DFT results

substitutional rhodium on an titanium site in a-Ti35Al15N50, sample mean, one value per site by RPBE on r2SCAN geometries (remark: not checked against measurements; a learned potential made the glass; other atoms move most in some hops; some hops don't start from their lowest state; sites were chosen for an easy hop of the host's atom) → E_m into a neighbouring V_Ti 0.33 eV
substitutional silicon on an titanium site in a-Ti42Si8N50, sample mean, one value per site by PBEsol on r2SCAN geometries (remark: not checked against measurements; a learned potential made the glass; sites were chosen for an easy hop of the host's atom) → E_m into a neighbouring V_Ti 1.16 eV
Ag on Ti's site in amorphous TiN, mean over sites by RPBE on r2SCAN geometries (remark: not checked against measurements; a learned potential made the glass; only 1 site gave a value; sites were chosen for an easy hop of the host's atom) → E_m into a neighbouring V_Ti 0.47 eV, activation energy offset from titanium self-diffusion by vacancy hopping (migration energy difference minus vacancy binding energy) -0.23 eV